Co4NbTa4W2Zr (Amm2) ((001) plane strained biaxially by +1.5%, remaining dimensions unchanged) was studied in DFT-PBEsol, where its lowest Γ-point phonon frequency excluding acoustic modes (imaginary reported as negative) equals 77.83 cm-1.